Calculated properties

Within DFT-r2SCAN, a tin-on-antimony substitution (SnSb) (site 3 of 3) in Ga2AlAsSb2 in P2 (1 out of 8) is found to have a ΔE_sub of 0.89 eV.
Within MACE-MPA-0 (machine-learned potential), UNiSb2 (101) in P4/nmm (film thickness 7.7 Å) is found to have a surface energy per unit area of 0.81 J/m2.
Within r2SCAN+D3(BJ), a barium-on-rubidium substitution (BaRb) in Rb2ZrBr6 in I4/m (1 out of 8) is found to have a ΔE_sub of -0.86 eV.
Within DFT-r2SCAN, Lu substituting for Sc in ScPd5Al4 in P4/mmm (1 in 4) is found to have a DOS within ~0.4 eV of EF of 0.403 states/eV per atom.
Within HSEsol, a neutral Mn-on-La antisite in LaMnGe in P4/nmm (24-atom cell) (remark: doubtful: the result may owe much to the strain of another method's geometry) is found to have a DOS within ~0.4 eV of EF of 0.464 states/eV per atom and a DOS spin polarization near EF of -42.62 %.
Within DFT-r2SCAN, RhCo (10-10) in P-3m1 (film thickness 6.8 Å) (remark: doubtful: this method may have relaxed the cell to another structure than the given one) is found to have a magnetic moment of 1.38 Bohr magnetons per atom.
Ba3Sc2Bi4 (110) in C2/m (film thickness 13.8 Å) was studied in vdW-DF3-opt2, where its electron affinity (EA) equals 3.17 eV.
A gold-on-palladium substitution (AuPd) in Y2PdGa in P21/m (1 out of 8) was studied in DFT-r2SCAN, where its a equals 5.930 Å, its b lattice parameter equals 4.490 Å, its cell length c equals 7.511 Å, its average nearest-neighbor distance at the 9-coordinate dopant site equals 3.006 Å and its change in average atomic volume equals 0.518 %.
A neutral vacant manganese site (VMn) in Sc2Mn3Al in R-3m (24-atom cell, chemical potentials of the pure elements) was studied in vdW-DF-C09 (remark: doubtful: it includes the strain energy of another functional's geometry), where its energy of formation equals 2.42 eV.
ordered Sn2.5Si0.5N4 in Pm was studied in DFT-r2SCAN, where its average electron effective mass equals 0.17 m₀.
A neutral vacant aluminum site (VAl) (next to 6 Al and 6 Cu) in Ag2Cu2Al3 in R3m (supercell of 28 atoms) was studied in DFT-HSE06, where its DOS within ~0.4 eV of EF equals 0.257 states/eV per atom.
PbClBr (001) in Pnma (film thickness 13.7 Å) was studied in HISS, where its theoretical energy gap equals 4.23 eV.
La2NiGa6 in Fm-3m was studied in SOGGA (remark: doubtful: it includes the strain energy of another functional's geometry), where its formation enthalpy equals -0.62 eV atom⁻¹.
The (100) surface of FeCo5Ni2 in I4/mmm (6.9 Å film) was studied in DFT-r2SCAN, where its magnetic moment equals 1.75 Bohr magnetons per atom.
Within optB88-vdW, Zr2TaNbTe8 in P-3m1 is found to have a DOS within ~0.4 eV of EF of 0.509 states/eV per atom.
LiVSe2 (11-20) in R3m (film thickness 16.8 Å) was studied in DFT-HSE06, where its surface energy per unit area equals 0.62 J/m2.
An antimony-on-germanium substitution (SbGe) (site 2 of 2) in ordered Sn0.25Ge0.125Si0.625 in P3m1 (1 out of 6) was studied in B3PW91 (remark: doubtful), where its M_tot per cell equals 1 μ_B.
GeAsSe in C2/m was studied in EV93 (remark: doubtful), where its average electron effective mass equals 0.19 m₀.
A neutral selenium-on-tin antisite (SeSn) (next to 4 S and 2 Se) in PbSnSSe in P2/m (32-atom cell, chemical potentials of the pure elements) was studied in DFT-PBEsol (remark: doubtful), where its energy of formation equals 2.30 eV.
Within DFT-PBEsol, ordered AgInTe1.5Se0.5 in C2 is found to have a bulk modulus of 46 GPa.
ordered Hf0.5Zr0.5N (100) in Pmmn (film thickness 14.1 Å) was studied in r2SCAN+D3(BJ), where its DOS within ~0.2 eV of EF equals 0.379 states/eV per atom.
Within AM05, a neutral chromium-on-manganese antisite (CrMn) in Cr3MnGa2 in P4mm (24-atom cell, chemical potentials of the pure elements) (remark: doubtful: it includes the strain energy of another functional's geometry) is found to have an energy of formation of 0.16 eV.
A (110) film of YAg2In (about 10 Å thick, with Cd for the outermost Ag) was studied in HSEsol, where its DOS within ~0.2 eV of EF equals 0.319 states/eV per atom.
Within DFT-PBEsol, an oxygen-on-boron substitution (OB) in FeB-type titanium monoboride (1 out of 16) is found to have a ΔE_sub of -1.47 eV.